Calculated properties

- SrYO (space group #12), (001) slab, 7.8 Å thick film: HISS E_vac − EF 2.52 eV
- PrCd2, film, in (10-10) orientation,, thickness ~9 Å, Pb replacing the outermost Cd atoms: MGGAC E_vac − EF 4.42 eV
- MgNi4P2 (space group R-3m), (11-20) surface, 5.6 Å film: HSE06 E_vac − EF 4.56 eV
- ZrTe2 (space group C2/m), (010) surface, 11.6 Å film: r2SCAN E_vac − EF 4.90 eV